Calculated properties

Within HSE06 hybrid DFT, Mg$_2$CdTeSe$_2$ (space group #9) (remark: doubtful: it includes the strain energy of another functional's geometry) is found to have an excess enthalpy over a mechanical mixture of Cc Mg$_2$CdTe$_3$ and Cc Mg$_2$CdSe$_3$ of 15.18 meV atom⁻¹.